- ordered InTe0.5S0.5, two-dimensional structure: r²SCAN (remark: doubtful: it includes the strain energy of another functional's geometry) energy of mixing from InTe and InS as such sheets 13.33 meV/atom